Simulation summary

At the HSE06 hybrid DFT level, the N-vacancy pair (N_O–Va_O) in MgO (No. 225) (remark: N_O–v_O(+5) may not be converged) shows a magnetic moment (q = +5) of 0 μB.